{"compound": "(100)-oriented IrCo4Al5 surface", "space_group": "Cmmm", "system": "8.1 Å film", "method": "PBEsol", "γ_surf [J m⁻²]": 2.36}
{"compound": "Pt7Ge", "space_group": "Fm-3m", "system": "neutral antisite germanium on the platinum sublattice (next to 12 Pt), 32-atom cell, Pt-rich", "method": "LDA", "remark": "doubtful: it includes the strain energy of another functional's geometry", "formation energy [eV]": 0.64}
{"compound": "MgCdZnTe3", "space_group": "Imm2", "system": "(100) surface, 8.9 Å film", "method": "PBEsol", "theoretical lowest direct band-gap energy E_dir [eV]": 1.754}
{"compound": "(001)-oriented NaGaAs surface", "space_group": "C2/m", "system": "21.3 Å film", "method": "LAK", "ionization potential (IP) [eV]": 2.98}
{"compound": "(101)-oriented Ir2PdGa3 surface", "space_group": "P4/mmm", "system": "14.0 Å film", "method": "r²SCAN+SOC", "remark": "doubtful: it includes the strain energy of another functional's geometry", "γ_surf [J m⁻²]": 1.74}
{"compound": "(101)-oriented Zr4CuGa surface", "space_group": "P4/mcc", "system": "6.1 Å film", "method": "r2SCAN", "electron work function [eV]": 3.57}
{"compound": "(100)-oriented CdZn2SSe2 surface", "space_group": "I-4m2", "system": "10.0 Å film", "method": "BLYP", "remark": "doubtful: it includes the strain energy of another functional's geometry", "γ_surf [J m⁻²]": 0.20}
{"compound": "Co2PdNi", "space_group": "P-6m2", "system": "(11-20) surface, 6.4 Å film", "method": "HISS", "remark": "doubtful: the cells may be in different spin or electronic states, so their differences needn't come from the stated change", "electronic density of states near the Fermi level (within about 0.2 eV) [states/eV per atom]": 0.168, "degree of spin polarisation around E_F [%]": 25.05, "highest spin magnetic moment among all atomic sites [μB]": 2.318}
{"compound": "FeBi2SnO6", "space_group": "P21/c", "method": "HSE06", "highest spin magnetic moment among all atomic sites [μB]": 3.585}
{"compound": "zinc orthotitanate (Zn2TiO4)", "space_group": "P4322", "system": "iron at the zinc position (4-fold site), 1 in 8", "method": "PBEsol", "net spin magnetization integrated over the cell [μB]": 4.001, "highest spin magnetic moment among all atomic sites [μB]": 3.305}
{"compound": "CrAl5", "space_group": "C2/c", "method": "SOGGA", "electronic density of states near the Fermi level (within about 0.4 eV) [states/eV per atom]": 0.372}
{"compound": "Nb5Tl", "space_group": "Cmmm", "method": "HSE06", "formation energy per atom [eV per atom]": 0.04}